{"compound": "Lu₂C₂N₄O", "space_group": "C2/c", "system": "-1.5% (001) biaxial strain, out-of-plane dimension fixed", "method": "HSE12", "calculated minimum direct band gap [eV]": 5.536}